Q: What does r2SCAN+D3(BJ) give for the neutral Te vacancy in rhombohedral MgTe (R3̄m) (28-atom cell)?
A: The mean outward NN displacement Δr around the defect is -0.234 Å and the largest displacement magnitude among host-lattice atoms is 0.369 Å.